Computed values

The Mg-Mg pair (Mg_Si–Mg_Si) in 4H-SiC (P63mc) (Si h site and Si k site, spin polarization 3 μB at q=-1, 2 μB at q=-2, metastable atomic arrangement at q=-2) was studied in DFT-r2SCAN (remark: the spin is unsure; the pair isn't bound at some charges; from an extrapolated curve; such barriers missed their lab check, and real ones can be far lower), where its classical capture barrier from the configuration-coordinate curves (hole capture at charge -2) equals 0.89 eV.